Calculated properties

compound, space group, method, reciprocal of the direction-averaged inverse hole effective mass [m_e]
LiAlO2, P63/mmc, r2SCAN, 1.183
Ga4Al3As7, No. 1, mBJ, 0.238